First-principles data

formula; system; method; remark; intrinsic barrier from the adsorbed state [eV]; energy of the TS referenced to the separated reactants [eV]; reverse activation energy [eV]; effective barrier, defined as the largest rise from any state to a later state [eV]
hydroxylated α-cristobalite SiO2(101) with 4.9 single silanols per nm²; "etch step H(g) → H (on its neighbour O), with none of the surface's bonds parted, though O-Si is stretched to 2.3 Å (the first reaction of H• near the Si-O back bond of (*O)2(*S)SiF; S in place of one of the site's O neighbours), 1.63 nm² cell"; ωB97M-V//r²SCAN+rVV10; "r2SCAN+rVV10 missed its lab check on barriers; another bond may react more easily; semilocal DFT tends to lower or remove radicals' barriers"; 1.73; 1.77; 0.89; 1.77